DFT results

RbBi₂Br₇ (rubidium bismuth bromide) [P1̄, No. 2], (100) facet, 14.7 Å thin film
functional: HSE06
remark: doubtful: it includes the strain energy of another functional's geometry
surface formation energy: 0.13 J/m2

Fe₃Al₅ intermetallic [P4/mmm, No. 123]
functional: PBEsol+DMFT
largest screened d-shell local moment in the paramagnetic phase: 0.274 Bohr magnetons
maximum instantaneous local moment of a d shell: 1.626 Bohr magnetons
effective mass enhancement: 1.392

TiTaPt2Al4 [Pmm2], neutral Pt vacancy (next to 6 Al, 2 Pt, 2 Ta and 2 Ti), 32-atom cell, from the pure elements
functional: PET-OMAD-S (machine-learned potential)
E_f: 3.02 eV

Ti2Mo2CN [Imm2]
functional: r²SCAN
cell parameter a: 4.179 Å
cell length b: 4.271 Å
c-axis length: 8.502 Å
mass per unit volume: 6.864 g/cc
⟨dNN⟩: 2.035 Å
shortest nearest-neighbor distance: 2.006 Å

SrCa₃Zn₄O₈ (strontium calcium zinc oxide) [Pm, No. 6]
functional: MACE-MPA-0 (machine-learned potential)
formation enthalpy: -2.26 eV per atom

MgZnIn intermetallic [P6̄m2, No. 187], (112̄0) facet, 11.6 Å thin film
functional: PBEsol
D(E) averaged from about 0.2 eV below to about 0.2 eV above EF: 0.398 states/eV per atom

hexagonal MnCoGe, vanadium on the Mn site, 1 out of 12
functional: BLYP
D(E) averaged from about 0.4 eV below to about 0.4 eV above EF: 0.885 states/eV per atom
electron spin polarization in an energy window around EF: -11.29 %
net spin magnetization integrated over the cell: 36.06 Bohr magnetons
largest single-site spin moment (m_max): 2.908 Bohr magnetons

LiTlCl₄ (lithium thallium chloride) [C2/m, No. 12]
functional: r2SCAN+D3(BJ)
remark: doubtful
mh* (harmonic average over directions): 2.905 mₑ

In₂Ga₅GeP₂As₆ [Amm2, No. 38], distant dopant pair
functional: SOGGA11
remark: doubtful: it includes the strain energy of another functional's geometry
defect–defect interaction energy (negative if attractive): -0.005 eV

HfZr₂TaS₈ (hafnium zirconium tantalum sulfide) [C2/m, No. 12], Bi_{S} (site 3 of 4), 1 out of 16
functional: r2SCAN+SOC
remark: doubtful: it includes the strain energy of another functional's geometry
substitution energy: 3.16 eV

TaMoNiAl intermetallic [F4̄3m, No. 216]
functional: r2SCAN+rVV10
D(E) averaged from about 0.2 eV below to about 0.2 eV above EF: 0.330 states/eV per atom
avg. Fermi velocity vF: 2.279 10⁵ m/s

MgPtPdAg [Pmmm], neutral Ag vacancy, 32-atom cell
functional: HSE06
D(E) averaged from about 0.4 eV below to about 0.4 eV above EF: 0.287 states/eV per atom

Ba₁₀Bi₄O₃ (barium bismuth oxide) [I4/mmm, No. 139], Si_{Bi} (9-fold site), 1 out of 8
functional: r2SCAN+SOC
remark: doubtful: it includes the strain energy of another functional's geometry
substitution energy: 1.46 eV

HfZrSnSe₆ (hafnium zirconium tin selenide), Ta_{Zr} in a sheet, 1 out of 4
functional: HSE06
electron work function: 5.55 eV

Zr₃C₂N [P3̄m1, No. 164], (101̄0) facet, 8.5 Å thin film
functional: r²SCAN
⟨dNN⟩: 2.168 Å
z_max − z_min of the slab's atomic positions: 7.160 Å
shortest nearest-neighbor distance: 2.071 Å

La3Co2Ga3 [C2/m], (010) surface, 4.4 Å film
functional: PBEsol+DMFT
largest screened d-shell local moment in the paramagnetic phase: 0.059 Bohr magnetons
maximum instantaneous local moment of a d shell: 1.376 Bohr magnetons
effective mass enhancement: 1.084

Ag₂HgSiSe₃Te [Cm, No. 8], Sb_{Se} (site 2 of 2), 1 out of 12
functional: PET-OMAD-S (machine-learned potential)
substitution energy: 1.13 eV

Ba₃Sr₅Mg intermetallic [Imm2, No. 44]
functional: AM05
remark: doubtful: it includes the strain energy of another functional's geometry
energy of mixing ΔE_mix (reference states: Ba₈Mg and Sr₈Mg, both in space group I4/mmm): -2.246 meV atom⁻¹

NiSn₃ intermetallic [P6₃/m, No. 176]
functional: PBEsol+DMFT
largest screened d-shell local moment in the paramagnetic phase: 0.026 Bohr magnetons
maximum instantaneous local moment of a d shell: 0.956 Bohr magnetons
effective mass enhancement: 1.094

Fe₂Co₂Ni intermetallic [R3m, No. 160], (112̄0) facet, 7.4 Å thin film
functional: r²SCAN
magnetic moment: 2.08 Bohr magnetons per atom

Au₃Cu₅Sn₈ intermetallic [P3̄m1, No. 164]
functional: r²SCAN
D(E) averaged from about 0.4 eV below to about 0.4 eV above EF: 0.324 states/eV per atom

Pt₅SSe₈Te [P3m1, No. 156]
functional: r2SCAN+D3(BJ)
D(E) averaged from about 0.4 eV below to about 0.4 eV above EF: 0.246 states/eV per atom

Fe8Co2Si [C2/m], (100) surface, 13.7 Å film
functional: r²SCAN
D(E) averaged from about 0.2 eV below to about 0.2 eV above EF: 0.582 states/eV per atom
electron spin polarization in an energy window around EF: -46.24 %
largest single-site spin moment (m_max): 2.931 Bohr magnetons

Ta2MoN3 [P-6m2], C substituting for N (next to 6 Ta), 1 in 12
functional: HSE06
substitution energy: 0.61 eV